DFT results

When interstitial Na (Na_i) in beta-silicon nitride (defect charge of +1) is calculated with r2SCAN meta-GGA, the Na–N interatomic distance (3 closest N neighbours) is 2.46 Å and the interatomic distance r between Na and its 4th–6th closest N atoms is 2.50 Å.